First-principles data

Formula	Space group	Method	Result
Te3Se	P4/mmm	r2SCAN+rVV10	absorptive part of the interband relative permittivity at 0.5 eV 110; absorptive part of the interband relative permittivity at 0.75 eV 26; absorptive part of the interband relative permittivity at 1 eV 14; absorptive part of the interband relative permittivity at 1.25 eV 6.8; absorptive part of the interband relative permittivity at 1.5 eV 4.2; absorptive part of the interband relative permittivity at 2 eV 1.6
InHf3F15	R-3c	r²SCAN	average Bader volume per In atom 11.1 Å³; average Bader volume per Hf atom 9.1 Å³; average Bader volume per F atom 12.9 Å³